Simulation summary

We ran r²SCAN+rVV10 on (dimethylamino)trimethylsilane adsorbed on clean W(110) (coverage 0.88 per nm², intact) and found that its shortest N_ads–W_surf bond distance is 2.42 Å, its largest Si-N bond length change, adsorbed minus free molecule is 0.098 Å, its largest C-N bond length change, adsorbed minus free molecule is 0.034 Å and its largest C-H bond length change, adsorbed minus free molecule is 0.013 Å.